GeLi₂O₅Si (space group Cc, No. 9) / AM05 (remark: doubtful: it includes the strain energy of another functional's geometry) / E_mix (ref. Li₂Si₂O₅ and Li₂Ge₂O₅, both Ccc2): 4.432 meV/atom